Calculated properties

Formula	Case	Functional	Remark	Result
SiH₃CH₃* on Co/Si-terminated CoSi(100) precovered with 6.8 CH₃/nm²	in-plane cell area 1.17 nm²	rev-vdW-DF2	-	net QTAIM charge on the adsorbate -0.14 e; work function shift upon adsorption 0.04 eV; top harmonic vibrational frequency of the adsorbed species 3040 cm-1
acetylacetone (enol) adsorbed on bare GaP(110)	coverage 0.80 per nm², intact	r2SCAN+rVV10	-	net atoms-in-molecules (Bader) charge on the adsorbate 0.01 e; adsorption-induced vacuum level shift -1.29 eV
cyclic adsorbate cyclo[C(CH)CHCHCHCH] on an Ir(100) slab	-	rev-vdW-DF2	-	net QTAIM charge on the adsorbate -0.38 e; work-function difference between the surface with and without the adsorbate, one adsorbate per 1.19 nm² -0.93 eV; top harmonic vibrational frequency of the adsorbed species 3057 cm-1
Ni(CH3CH(CH2)NC(CH3)NCH(CH3)CH3)(iPr-amd) adsorbed on Ni/Si-terminated NiSi(010) (axes b < a < c)	iPr-amd: N,N'-diisopropylacetamidinate	rev-vdW-DF2	the surface itself rearranges; some starts fell apart, so it may be short-lived	net QTAIM charge on the adsorbate -1.89 e; work-function difference between the surface with and without the adsorbate, one adsorbate per 1.73 nm² -1.50 eV; top harmonic vibrational frequency of the adsorbed species 3137 cm-1
HI on Si-terminated NiSi₂(111) with 15.6 preadsorbed Si atoms per nm²	in-plane cell area 1.15 nm²	rev-vdW-DF2	an adsorbed state may be short-lived	net QTAIM charge on the adsorbate -0.03 e; work function shift upon adsorption -0.14 eV; top harmonic vibrational frequency of the adsorbed species 2089 cm-1
AlH3(N(CH3)3) adsorbed on Mo(110) precovered with 2.9 (CH3)3CN per nm²	1.75 nm² cell	rev-vdW-DF2	it may split as it lands	net QTAIM charge on the adsorbate -0.06 e; work function shift upon adsorption -0.67 eV; top harmonic vibrational frequency of the adsorbed species 3098 cm-1
SiH₄ adsorbed on the Si-terminated (10-12) face of NbSi₂ after preadsorption of 3.9 N(CH₃)₂ species per nm²	in-plane cell area 1.53 nm²	rev-vdW-DF2	the layer rearranges into a higher form than its reference, and a lower one may exist; it may split as it lands	net QTAIM charge on the adsorbate -0.60 e; work function shift upon adsorption 0.08 eV; top harmonic vibrational frequency of the adsorbed species 2072 cm-1
CH₂CCH/Pt(111)	-	rev-vdW-DF2	-	net QTAIM charge on the adsorbate -0.07 e; work-function difference between the surface with and without the adsorbate, one adsorbate per 1.29 nm² -0.57 eV; top harmonic vibrational frequency of the adsorbed species 3048 cm-1
SF₆ on unpassivated Cu₂O(111)	non-dissociative adsorption, θ = 0.81 nm⁻²	r2SCAN+rVV10	at best metastable, as a reacted form is lower in r2SCAN+rVV10	net atoms-in-molecules (Bader) charge on the adsorbate -0.06 e; adsorption-induced vacuum level shift -0.20 eV
CH₃CCCHCCHCH adsorbed on the Co/Si-terminated CoSi₂(110) surface	-	rev-vdW-DF2	-	net QTAIM charge on the adsorbate -2.25 e; work-function difference between the surface with and without the adsorbate, one adsorbate per 1.21 nm² -0.78 eV; top harmonic vibrational frequency of the adsorbed species 3046 cm-1
SiHCl2 adsorbed on Si-terminated IrSi(011) (axes b < a < c) precovered with 19.1 Ir per nm²	1.57 nm² cell	rev-vdW-DF2	an adsorbed state may be short-lived	net QTAIM charge on the adsorbate 0.47 e; work function shift upon adsorption -0.06 eV; top harmonic vibrational frequency of the adsorbed species 2154 cm-1
SiMe3(NMe2) adsorbed on bare tetragonal SrTiO3(001), SrO-ended	non-dissociative adsorption, θ = 0.83 nm⁻²	r2SCAN+rVV10	the real surface's reconstruction is left out	net atoms-in-molecules (Bader) charge on the adsorbate -0.06 e; adsorption-induced vacuum level shift -0.15 eV
Si3H8 adsorbed on Si-terminated tetragonal MoSi2(112) precovered with 2.4 (CH3)3CN per nm²	1.65 nm² cell	rev-vdW-DF2	-	net QTAIM charge on the adsorbate 0.01 e; work function shift upon adsorption 0.11 eV; top harmonic vibrational frequency of the adsorbed species 2162 cm-1
Rh(acac)3 adsorbed on Rh(211) precovered with 5.6 CO per nm²	1.78 nm² cell, acac: acetylacetonate	rev-vdW-DF2	-	net QTAIM charge on the adsorbate 0.11 e; work function shift upon adsorption -1.73 eV; top harmonic vibrational frequency of the adsorbed species 3117 cm-1
adsorbed Si₃H₈ on the mixed Ru/Si-terminated (110) surface of CsCl-type RuSi with a precoverage of 7.2 Cl atoms per nm²	in-plane cell area 0.97 nm²	rev-vdW-DF2	the surface itself rearranges; the layer rearranges into a higher form than its reference, and a lower one may exist; it may split as it lands	net QTAIM charge on the adsorbate 0.42 e; work function shift upon adsorption -0.63 eV; top harmonic vibrational frequency of the adsorbed species 2181 cm-1
PH₃ on clean Nb(110)	non-dissociative adsorption, θ = 0.81 nm⁻²	r2SCAN+rVV10	partly dissociated, with a bond stretched by over 18%; at best metastable, as a reacted form is lower in r2SCAN+rVV10	net atoms-in-molecules (Bader) charge on the adsorbate -0.94 e; Δφ upon adsorption -0.22 eV